{"formula": "B2 Ti3 (111)", "sg": "P4/mbm", "xc": "PBEsol", "surface energy γ [J/m2]": 2.9}